r2SCAN-D4//ωB97X-D3(BJ) gives the gas-phase dissociative electron attachment e⁻ + HfCl4(NMe3) → HfCl3(NMe3) + Cl⁻ (remark: not checked against measurements) a thermochemical threshold Eth(0 K) of 1.53 eV.

transition-state theory on rev-vdW-DF2//r2SCAN+rVV10 gives RuO4 adsorbed on a full inhibitor layer of HCOOH (bound by HCOOH → CHO2* + ½ H2; 7.6 per nm²) on Ru(0001) (clean surface) (cell footprint 1.57 nm²) (remark: not checked against measurements; with estimated vibrations) an activation energy of non-dissociative desorption at 250 °C (Arrhenius) of 1.04 eV, a 150 °C rate constant for desorption as the intact molecule, as log10(k/s⁻¹) of 4.8, a 250 °C rate constant for desorption as the intact molecule, as log10(k/s⁻¹) of 7.2 and a 350 °C rate constant for desorption as the intact molecule, as log10(k/s⁻¹) of 8.8.

r2SCAN+rVV10 gives Al on free-standing pristine graphene under +6% biaxial strain (tensile) (remark: not checked against measurements) a ΔE‡ for passage through the sheet, relative to the landing site of 5.49 eV.

HSE06 ΔSCF on r2SCAN+rVV10 geometries predicts that a surface O atom (bonded to 2 Al, and to Si of the adsorbate; 0.3 Å above the adsorbate-free surface's top heavy atom) beside intact adsorbed SiF4 on clean (0001) face of Al2O3 in the alpha phase (0.73 nm⁻² coverage) (remark: its lab check passed, but had no case like this; partly dissociated, with a bond stretched by over 18%; a bond of the surface opens) has an O 1s binding energy (referenced to the vacuum level of the adsorbate-free surface, calibrated to one measured line) of 537.59 eV and an O 1s binding energy shift relative to the substrate peak of 2.35 eV.

scalar-relativistic LDA predicts that a single gas-phase pair of neutral Sb and Au atoms (lowest-energy spin-unrestricted solution found) (remark: unlike r2SCAN's) has a N↑ − N↓ at 0.4 Å separation of 0.00.

r2SCAN+rVV10 gives a single Cr atom on free-standing graphene with a single C vacancy (biaxial tension, 2%) (at the highest point of the minimum-energy path through the sheet) a magnitude of z relative to the sheet midplane of 0.00 Å, a Bader charge on the Cr atom of 1.15 e, a Hirshfeld magnetic moment of Cr of 2.39 μB, a N↑ − N↓ of 2 μB, a distance of closest approach between Cr and C atoms of 1.75 Å and an energy cost of deforming the sheet of 1.03 eV.

r2SCAN + transition-state theory gives interstitial H in non-crystalline In-Ga oxide of metal ratio In:Ga = 3:1 (180-atom model no. 1) (remark: a learned potential made the glass; not checked against measurements) a ratio of proton to deuteron diffusion coefficients at 100 °C of 1.1, a ratio of proton to deuteron diffusion coefficients at 200 °C of 1.1, a ratio of proton to deuteron diffusion coefficients at 300 °C of 1.1 and a ratio of proton to deuteron diffusion coefficients at 400 °C of 1.2.

rev-vdW-DF2 gives the reaction Mo((CH3)3CN)2(N(CH3)2)2* → Mo((CH3)3CN)(N(CH3)2)2* + (CH3)3CN* on Mo(110) (remark: this method puts whole depositions too far uphill) an energy of reaction with all species adsorbed separately of -1.69 eV.

harmonic transition-state theory on RPBE//rev-vdW-DF2 predicts that the reaction cyclo[CCHCHCHCH]* → cyclo[CCCHCHCH]* + H* on Ni/Si-terminated NiSi(111) has a log10(kf/s⁻¹) at 200 °C of 5.5, a log10(kf/s⁻¹) at 300 °C of 6.8, a log10(kf/s⁻¹) at 400 °C of 7.8 and a log10 kb (s⁻¹ per site, unit coverages) at 300 °C of 0.9.

r2SCAN+rVV10 gives antipolar orthorhombic (Pbca) HfO2 doped with 3.12 cat.% Ca, charge-compensated by oxygen vacancies on 1.56% of the O sites (on a (111) polar-phase template at +1% epitaxial strain, in its own energetically favored orientation, one Hf31CaO63 quasirandom configuration) an average Bader charge per Ca atom of 1.58 e, an average Bader charge per Hf atom of 2.73 e and an average Bader charge per O atom of -1.37 e.

LC-ωPBE-D3(BJ)/SMD//B3LYP-D4 gives Si-N bond scission by aqueous H2SO4 in Si(NH2)3-NHSiH3 (a model cluster for Si3N4) (1 M pre-complexed etchant, +3 explicit H2O, associative route) (remark: this method missed its lab check) a ΔG‡ of TS4 measured from the separated reactants (Si–O bond-forming step, 25 °C) of -79.9 kJ/mol, a free energy ΔG of the fourth reaction intermediate referenced to infinitely separated reactants (adduct, 25 °C) of -138.1 kJ/mol, a relative free energy ΔG of the adduct IM5 at 25 °C (separated reactants taken as zero) of -90.4 kJ/mol, a G(Int6, adduct) − G(separated reactants) at 25 °C of -101.7 kJ/mol, a Gibbs energy of the seventh transition state relative to the separated reactants (Si-N breaks, 25 °C) of -76.0 kJ/mol and a product-complex free energy at 25 °C, referenced to the free reactants of -123.8 kJ/mol.

DFT (PBEsol) gives substitutional Cl at the Ir site of the Σ5 (310)[001] symmetric tilt grain boundary in CsCl-type IrAl (0.85 nm² per solute atom) (remark: not checked against measurements) a Rice-Wang ΔW_sep per solute, no solute migration to a better surface site after cleavage (< 0 embrittling) of -3.39 eV.